hydroxylated (-111) surface of monoclinic HfO2 with 2.3 terminal OH/nm² and 2.3 bridging OH/nm², band of the scissor of CH2 bonded to Al and C (2 modes per cell) at the reacting site after the step O-H* + AlEt3 → O-AlEt2* + C2H6, A_cell = 1.3 nm² by PBEsol (remark: such values missed their lab check in r2SCAN+rVV10; the product may have lower forms) -> intensity-weighted mean harmonic frequency 1368 cm^-1
clean β-Si3N4(0001) slab, surface Si atom (bonded to 3 N, and to O of the adsorbate; 0.2 Å below the adsorbate-free surface's top heavy atom) beside reacted AlMe2(OiPr) (split into Al (on N), 2 × CH3 (on Si) and C3H7O (on Si)), surface concentration Γ = 0.67 nm⁻² by HSE06 ΔSCF on r2SCAN+rVV10 geometries (remark: its lab check passed, but had no case like this; the surface is metastable, as it has a lower form; other products may be lower) -> binding energy E_b of the silicon 2p3/2 level with respect to the vacuum level of the surface without adsorbates (calibrated to one measured line) 107.58 eV, Si 2p3/2 chemical shift referenced to the substrate's own Si 2p3/2 line 0.77 eV
isolated Pd atom on a single MoTe2 layer by HSE06//r2SCAN+rVV10 (remark: the same calculation in r2SCAN+rVV10 missed its lab check on barriers) -> adatom migration barrier for hopping in the most favorable direction 0.396 eV
hydroxylated α-cristobalite SiO2(101) (single silanols, 4.9 OH/nm²), band of the Hf-O stretch of OH bonded to Hf (one mode per cell) at the reacting site after the step Hf-O-H* + AlMe3 → Hf-O-AlMe2* + CH4 (earlier: HfCl4 binds at O-H and loses Cl as HCl, then H2O replaces the grafted group's Cl with OH, releasing HCl (three times)), A_cell = 1.6 nm² by PBEsol (remark: not checked against measurements; the product may have lower forms; less sure, as it couples to atoms that were held) -> out-of-plane IR intensity per cell 0.0 km/mol
clean Ta(110), C atom (in C5O5W; bonded to O and W, and to 3 Ta of the surface; one of 3 alike) of reacted W(CO)6 (split into C5O5W (on Ta) and CO (on Ta)), surface concentration Γ = 0.81 nm⁻² by r2SCAN ΔSCF on r2SCAN+rVV10 geometries (remark: its lab check passed, but had no case like this; other products may be lower) -> C 1s core-level binding energy relative to E_F (calibrated against one experimental peak) 284.40 eV
reaction Rh(C2H4)2(acac)* → Rh(CH3C(O)CHC(CH2)O)(C2H4)2* + H* on Rh(211) precovered with 5.6 CH3 per nm², 1.78 nm² cell, acac: acetylacetonate by RPBE//rev-vdW-DF2 (remark: it binds differently on the clean surface) -> TS energy shift, covered minus clean surface, gas-referenced 3.43 eV
SiH3SiH2 adsorbed on N(CH3)2-precovered Mo(321) with 3.6 N(CH3)2 per nm², lateral cell area: 1.11 nm² by rev-vdW-DF2 (remark: this method missed its lab check on clean surfaces; an adsorbed state may be short-lived; an adsorbate has partly split) -> coverage-induced change in adsorption energy from the clean surface (positive if weaker) 2.55 eV
initially bare Ag(111), after adsorbing 6.9 F per nm², reaction HF(g) → F(surface) + 1/2 H2(g), 0.86 nm² cell by r2SCAN+rVV10 (remark: this method missed its lab check) -> average reaction energy from zero to this coverage 0.06 eV
ordered AlSb0.75As0.25 [P-43m], point defect N_i, chemically ordered alloy by HSE06 (remark: a lower state may be missing; spin-orbit coupling matters here, and is left out; this method missed its lab check) -> trap level E_t − E_v (0/+) 0.21 eV, trap depth E_c − E_t (0/+) 1.22 eV, trap level E_t − E_v (−/0) 0.90 eV, trap depth E_c − E_t (−/0) 0.53 eV, trap level E_t − E_v (3−/−) 1.04 eV, trap depth E_c − E_t (3−/−) 0.39 eV
In-Zn-O in the amorphous phase (In:Zn at. ratio 1:2), O atom (neighbours Zn at 2.01 Å (which has 4 O), Zn at 2.04 Å (5 O), Zn at 2.09 Å (4 O), In at 2.21 Å (5 O)), sample 4, generated by quenching, no defect introduced, smeared by 1 eV, energy axis anchored to the peak position measured for ZnO by LAK with a full core hole on r2SCAN geometries (remark: not checked against measurements; a learned potential made the glass) -> σ_peak (O K-edge absorption, 1st of 3 peaks) 1.02 Mb, O K-edge absorption cross section at the 2nd of 3 peaks 1.06 Mb, peak absorption cross section σ_peak at the oxygen K edge (3rd peak out of 3) 0.37 Mb
beta-Ga2O3 [C2/m], Sn on Ga's site next to a vacancy of Ga, charge 0, spin 1, on the Ga site with 4 O at a mean 1.84 Å and the Ga site with 4 O at a mean 1.84 Å, about C2h symmetry, nucleus: Ga with 4 O at 1.82 to 1.86 Å, 4.28 Å from the atom with the most spin, mean of 2 alike by PBEsol on HSE06 geometries (remark: the isotropic part lacks core polarization) -> isotropic hf interaction constant a of ⁶⁹Ga -3.74 MHz, ⁶⁹Ga anisotropic hyperfine parameter b (A∥ = a + 2b) 0.15 MHz
interstitial hydrogen near the interface between Si4O5N2 and Si(001), 1.3 Å into the Si from interface 1, bonded to 1 N at charge +1, bonded to 1 Si at charge -1 by HISS (remark: one site in one model; shallow levels aren't counted; its depth differs with its charge) -> ground-state charge state in the p-type limit (E_F at the Si VBM) 1 e, equilibrium defect charge for the Fermi level at E_C of Si -1 e
surface reaction Ti(CH3)Cl3* + SiI3* ⟶ Ti(CH3)Cl2* + SiClI3* on the Si/Ti-terminated Ti5Si3(0001) slab by rev-vdW-DF2 (remark: this method missed its lab check; the program warned about an electronic state; only an estimate, as no saddle converged) -> activation energy E_a (reference: reactants adsorbed separately) 1.73 eV
perovskite SrTiO3 with 4 Sr replaced by Na and 4 Ti by Ta in a supercell of 8 formula units, SG P1, 1 SQS cell, unstressed, pc axes a ≤ b ≤ c by r2SCAN+rVV10 (remark: not checked against measurements) -> unit-cell dimension a 3.878 angstrom, b 3.904 angstrom, cell length c 3.929 angstrom, cell volume per formula unit 59.49 Å³
zinc-blende InP [F-43m], Cd on In's site next to interstitial H, charge 0, C3v symmetry, local vibrational mode: the 2nd highest of 3 found about its light atoms, a bend or wag of H across its bond to P, 2-fold degenerate by PBEsol at r2SCAN's lattice -> harmonic mode frequency ω (64-site supercell, Brillouin zone sampled at one point) 456 cm^-1
Ga-Zn-O in the amorphous phase (Ga:Zn at. ratio 1:1), O atom (bonded to 2 Ga and 1 Zn at 1.82 to 2.02 Å), melt-quench model no. 7, without defects by r2SCAN (remark: such values missed their lab check; a learned potential made the glass) -> ¹⁷O C_Q 4.91 MHz, η_Q 0.27